Simulation summary

We ran rev-vdW-DF2 on the band of the symmetric N-C stretch of CH3 bonded to N (mixed with the rock of CH3 bonded to N; Si-N stretch of N bonded to two C and Si; the higher in wavenumber of 2 such; one mode per cell) at the reacting site after the step Hf-O-H* + SiH(NMe2)3 → Hf-O-SiH(NMe2)2* + HNMe2 (earlier: HfCl4 binds at O-H and loses Cl as HCl, then H2O replaces the grafted group's Cl with OH, releasing HCl (three times)) on SiO<sub>2</sub>(101) (α-cristobalite, 4.9 single silanols/nm²) (1.6 nm² supercell) (remark: the product may have lower forms) and found that its mean bond distance of the stretching bonds is 1.456 Å.